DFT results

1. InGaZnO4 in a low-density amorphous state at 4.75 g/cm³, In atom (neighbours O at 2.12, 2.12 and 2.13 Å; nearest metal In at 3.25 Å; 2.36 Å from the defect) with the most spin in its sphere at an O vacancy (charge +1; the missing O was bonded to 3 In and 1 Ga; nearest metals In at 2.3 Å, Ga at 2.3 Å, In at 2.4 Å, In at 2.5 Å and In at 3.6 Å): HSE06 on r²SCAN geometries (remark: a learned potential made the glass; this form is never the stable one in HSE06) s-orbital spin population in the atom's PAW sphere 0.092 electrons, np↑ − np↓ within the atomic PAW sphere 0.065 electrons, d-orbital spin population in the atom's PAW sphere 0.010 electrons
2. the gas-phase reaction Ge(CH2tBu)Cl3 → GeCl3 + CH2tBu: r²SCAN-D4//PBE0-D3(BJ) enthalpy of bond dissociation at 298 K 288.2 kJ/mol
3. Cu(111) (clean surface), Cl atom (in C3H7Cl2Si; bonded to Si, and to Cu of the surface) of reacted Si(nPr)Cl3 (split into C3H7Cl2Si (on Cu) and Cl (on Cu)), surface concentration Γ = 1.14 nm⁻²: RPBE ΔSCF on r²SCAN+rVV10 geometries (remark: its lab check passed, but had no case like this; other products may be lower) Cl 2p3/2 core-level binding energy relative to EF (calibrated against one experimental peak) 199.00 eV
4. bare W(110) slab, reaction Hf(OtBu)4 → C16H35HfO4* + H* (by C-H scission; Hf(OtBu)4 = tetrakis(tert-butoxo)hafnium) at a full inhibitor layer of butanethiol (bound by BuSH → C4H9* + S* + ½ H2; 2.7 per nm²), A = 1.48 nm² per cell: r²SCAN+rVV10 (remark: not checked against measurements; the inhibitors move aside, over an unknown barrier) reaction energy from the separated reactants to the adsorbed products -0.10 eV
5. Si(100)-(2×1) surface with every surface dimer terminated by one Br per atom, etch step (*Si)2(*SiBr)SiBr + Br(g) → (*Si)(*SiBr)SiBr2 + *Si• (Br• breaking the Si-Si back bond), surface area of 1.18 nm² per cell: rev-vdW-DF2//r²SCAN+rVV10 (remark: not checked against measurements; without the halogen atom's spin-orbit coupling) reactant adsorption energy before reaction (negative means binding) -0.46 eV
6. bare Ru(0001), methoxo(methyl)bis(methylcyclopentadienyl)hafnium adsorbed on a full inhibitor layer of acetic acid (bound by AcOH → C2H3O2* + ½ H2; 7.6 per nm²), 1.57 nm² cell: rev-vdW-DF2//r²SCAN+rVV10 (remark: not checked against measurements) molecular ΔE_ads (negative for binding) -0.49 eV
7. aqueous [WCl5(H2O)], octahedral, doublet: ωB97M-V/SMD//B3LYP-D4 with no outer waters highest occupied MO energy -9.367 eV, orbital energy of the possibly diffuse LUMO -2.635 eV, ΔG_solv (implicit solvent) -62.8 kJ/mol, dipole moment 8.25 D
8. Ru_2 on monolayer h-BN, lowest-energy geometry found, no chemical reaction with the support: rev-vdW-DF2 (remark: the same calculation in r2SCAN+rVV10 missed its lab check) energy gain per atom on clustering of isolated adatoms (positive if clustering is favorable) 1.27 eV, energy required to detach a single atom from the cluster onto the bare surface as an isolated adatom 2.55 eV, energy per atom relative to the bulk metal 4.70 eV, energy released per atom on forming the adsorbed cluster from free gas-phase atoms (positive if exothermic) 2.46 eV
9. MgCp2 adsorbed on bare cubic TaN(100), distorted, molecularly adsorbed at 0.65 per nm²: vdW-DF2 (remark: the same calculation in r2SCAN+rVV10 missed its lab check; partly dissociated, with a bond stretched by over 18%; the thin slab distorts; the surface is metastable, as it has a lower form) adsorption energy, defined as E(adsorbate/surface) − E(surface) − E(free adsorbate) -1.17 eV
10. tetragonal GeO2, interstitial Ta atom (Ta(i)): DD-RSH-CAM (remark: this charge state isn't settled) d_min(Ta–O), q = +5 1.83 Å, d_min(Ta–O), q = +3 1.86 Å, d_min(Ta–O), q = +1 1.87 Å
11. gaseous GeCl2(acac), name: (acetylacetonato)dichlorogermanium: ωB97M-V//ωB97X-D3(BJ) (remark: not checked against measurements) ionization energy (adiabatic) 5.95 eV
12. O-Ru(EtCp)* on amorphous TiO2 (4.1 OH nm⁻²) formed from Ru(EtCp)2 and O-H* by EtCpH elimination, reaction Ru(EtCp)* + H2 → RuH* + EtCpH, 1.46 nm² slab cell, gas phase at 10 Pa: transition-state theory on HSE06-D3(BJ)//r²SCAN+rVV10 (remark: not checked against measurements; a lower path may exist; includes a rearrangement of the surface; one patch of a glass that a learned potential made; other bonds change too; the adsorbed molecule has a nearly broken bond; the saddle may be that of another motion; with estimated vibrations) log10 of net reaction events per site per second at 150 °C, disregarding competing reactions -41.4, log10 of net reaction events per site per second at 250 °C, disregarding competing reactions -33.1, log10 of net reaction events per site per second at 350 °C, disregarding competing reactions -27.4, log10 of net reaction events per site per second at 450 °C, disregarding competing reactions -23.2
13. Be/Sb co-substituted anatase TiO2 with 1 Be and 2 Sb on the Ti sublattice per 8 f.u., energetically preferred among sampled configurations, mechanically free, P1 structure: r²SCAN+rVV10 (remark: not checked against measurements) theoretical bandgap energy 2.66 eV
14. a-SiO2 with a surface OH coverage of 4.1 per nm², pentakis(dimethylamido)tantalum adsorbed on a full inhibitor layer of bis(dimethylamino)dimethylsilane (bound by SiMe2(NMe2)2 + H* → SiC4H12N* + C2H7N; 2.1 per nm²), less one molecule per cell,, 1.45 nm² slab cell, gas phase at 10 Pa: transition-state theory on r²SCAN+rVV10 (remark: not checked against measurements; one patch of a glass that a learned potential made; the reference layer relaxed to a lower form; the slab has a lower form; with estimated vibrations) lg θeq for molecular adsorption at 250 °C, with no reactions considered -8.5
15. H2S adsorbed on hydroxylated rutile SnO2(110), with 4.7 terminal OH and 4.7 bridging OH per nm², coverage 0.78 per nm², intact: r²SCAN+rVV10 (remark: not checked against measurements; depends on the slab's thickness) adsorption energy, defined as E(adsorbate/surface) − E(surface) − E(free adsorbate) -0.37 eV
16. the gas-phase dissociative electron attachment e⁻ + HfCl(OMe)3 → Hf(OMe)3 + Cl⁻: ωB97M-V//ωB97X-D3(BJ) (remark: not checked against measurements) thermochemical threshold Eth(0 K) 1.86 eV
17. the gas-phase ion-pair formation e⁻ + WF2Cl4 → WFCl4⁺ + F⁻ + e⁻: PBE0-D3(BJ)//ωB97X-D3(BJ) (remark: not checked against measurements) thermochemical threshold Eth(0 K) 9.25 eV
18. gas-phase reaction IrCp(CO)(PEt3) → IrCp(CO) + PEt3: a collision-limit estimate on CCSD(T)//PBE0-D3(BJ) (remark: not checked against measurements; a ground state's spin is unsure) log₁₀ of the upper-bound high-pressure-limit rate coefficient in s⁻¹ at 200 °C -15.1, log₁₀ of the upper-bound high-pressure-limit rate coefficient in s⁻¹ at 300 °C -8.8, log₁₀ of the upper-bound high-pressure-limit rate coefficient in s⁻¹ at 400 °C -4.5
19. amorphous Si3N4 with surface densities of 4.3 NH2 and 4.3 NH per nm², reaction N-H* + Hf(OtBu)4 → N-Hf(OtBu)3* + tBuOH (Hf(OtBu)4 = tetrakis(tert-butoxo)hafnium) at a full inhibitor layer of acetic acid (bound by AcOH + NH2* → C2H3O2* + NH3; 4.3 per nm²), less one molecule per cell,, 1.16 nm² slab cell, gas phase at 10 Pa: transition-state theory on optB88-vdW//r²SCAN+rVV10 (remark: not checked against measurements; its edge-sharing tetrahedra may be unusually reactive; one patch of a glass that a learned potential made; the slab has a lower form; with estimated vibrations) log10(k_rev/s⁻¹) at 250 °C 10.1, log10 of the reactive sticking probability at 250 °C -18.2
20. monolayer of MoS2, one impact of a neutral 25 eV Ar atom, incident along the normal, aimed at a point 0.1 Å from the highest Mo atom, on a line that passes 1.77 Å from S at the top and 1.80 Å from S at the top, slab at 0 K, depths below the host's highest atom, negative above it: r²SCAN molecular dynamics (remark: one trajectory, not a mean) kinetic energy of the impinging particle at a simulation time of 1.2 fs 25.02 eV, kinetic energy of the impinging particle at a simulation time of 7.1 fs 24.85 eV, kinetic energy of the impinging particle at a simulation time of 13.1 fs 23.66 eV, kinetic energy of the impinging particle at a simulation time of 19.4 fs 19.03 eV, kinetic energy of the impinging particle at a simulation time of 27 fs 9.57 eV, kinetic energy of the impinging particle at a simulation time of 38.4 fs 0.59 eV
21. β-Ga2O3, As incorporated on the O sublattice (AsO), O site (CN = 3, 2 tetrahedral Ga neighbors), Q = +1, w/o free-carrier scattering, defect conc. 1E20/cm3: r²SCAN + T-matrix and Boltzmann transport (remark: this method missed its lab check on dopants that give free carriers; the defect's scattering is probably a little low) mean phonon-defect scattering rate τ⁻¹ at a frequency of 1.5 THz 4.7 ns⁻¹, mean phonon-defect scattering rate τ⁻¹ at a frequency of 2 THz 98 ns⁻¹, mean phonon-defect scattering rate τ⁻¹ at a frequency of 3 THz 120 ns⁻¹, mean phonon-defect scattering rate τ⁻¹ at a frequency of 4 THz 120 ns⁻¹, mean phonon-defect scattering rate τ⁻¹ at a frequency of 6 THz 110 ns⁻¹
22. one Zn atom on free-standing monolayer 1H-WSe2 with one Se vacancy in the upper face: HSE06+rVV10 on r²SCAN+rVV10 geometries (remark: not checked against measurements; a trap on the path costs more to leave) out-of-plane diffusion barrier across the sheet from the top side, from the landing site 3.61 eV, Eb(bottom→top) through the sheet, referenced to the landing site 3.49 eV
23. polar orthorhombic (Pca21) Hf0.5Zr0.5O2 with Al on 6.25% of the cation sites and Ta on 6.25% of the cation sites, stress-free, one quasi-random Hf14Zr14Al2Ta2O64 cell, lowest unconstrained path found for polarization reversal in 32 formula units: GGA-PBEsol (remark: not checked against measurements) energy barrier to polarisation reversal, ΔEb 28.0 meV per formula unit
24. gaseous TaI5, name: tantalum pentaiodide: ωB97M-V without VV10//ωB97X-D3(BJ) dipole moment 0.02 D
25. CH3CH2C* → CH3CHC* + H* on the Si-terminated Mo3Si(110) surface: harmonic transition-state theory on optB88-vdW//rev-vdW-DF2 (remark: the same calculation in rev-vdW-DF2 missed its lab check on barriers) log10 of the rate constant of the forward reaction in s⁻¹ at 200 °C 7.8, log10 of the rate constant of the forward reaction in s⁻¹ at 300 °C 8.5, log10 of the rate constant of the forward reaction in s⁻¹ at 400 °C 9.1, log₁₀(k_−1/s⁻¹), reverse step, per site with θ = 1 for each reacting adsorbate, T = 300 °C 10.6
26. the reaction CO* → C* + O* on Mo(111): RPBE//rev-vdW-DF2 barrier height from the adsorbed reactant to the transition state 0.81 eV, apparent activation barrier, referenced to the gas-phase reactant -0.61 eV
27. Ga5Ta6 (P63/mmc), geometry optimized at the r²SCAN level: r²SCAN + Boltzmann transport with a constant relaxation time (remark: this method missed its lab check on Hall coefficients for a constant mean free path) normal Hall coefficient at 295 K (low field along a, negative for n-type conduction) 9.65 ×10⁻¹⁰ m³/C, 295 K low-field ordinary Hall coefficient (B along c, electrons negative, holes positive) 6.56 ×10⁻¹⁰ m³/C, ordinary ⟨RH⟩ (295 K, B → 0, orientation average) 8.62 ×10⁻¹⁰ m³/C
28. tetragonal (P42/nmc) Hf0.5Zr0.5O2 with Al on 6.25% of the cation sites and compensating vacancies on 1.56% of the O sites, clamped to the polar phase's (111) plane at -2% biaxial strain, in its own lowest orientation, one quasi-random Hf15Zr15Al2O63 cell: r²SCAN+rVV10 (remark: the tetragonal cell is distorted, and is tetragonal only on average) cell volume per cation 33.36 Å^3, σin-plane, mean (+ tensile, − compressive) 0.5 GPa
29. gas-phase dissociative ionization e⁻ + MoCl3(OEt) → MoCl2(OEt) + Cl⁺ + 2 e⁻: r²SCAN-D4//ωB97X-D3(BJ) (remark: not checked against measurements) thermochemical threshold Eth(0 K) 16.64 eV
30. disordered A1 (fcc) phase of Ag0.75Mg0.25: r²SCAN average Bader atomic charge of Mg 1.52 e, average Bader atomic charge of Ag -0.51 e
31. initially bare Pd(110), after adsorbing 18.7 Cl per nm², 0.86 nm² cell: r²SCAN+rVV10 (remark: a rebuilt layer, which a real surface needn't reach; from a provisional projection; its electronic state is in doubt; r2SCAN+rVV10's magnetism here may be an artefact) avg. Cl-Pd ICOHP (added Cl bonded to 3 Pd, ≥1 of them over 0.6 Å above it) -1.86 eV, average Cl-Pd bond order (ICOBI) for added Cl bonded to 3 Pd (at least one of them more than 0.6 Å above the Cl) 0.27
32. reaction TaBr5(g) + 13/4 SiHCl3(g) + 13/4 H2(g) → TaSi2(s) + 5/4 SiBr4(g) + 39/4 HCl(g): RPBE//rev-vdW-DF2 (remark: this method missed its lab check, putting depositions too far uphill) ZPE-uncorrected reaction energy (electronic energies only) 6.03 eV, ΔG_rxn (200 °C, each gas at 1 bar) 3.76 eV, ΔG_rxn (300 °C, each gas at 1 bar) 3.30 eV, ΔG_rxn (400 °C, each gas at 1 bar) 2.85 eV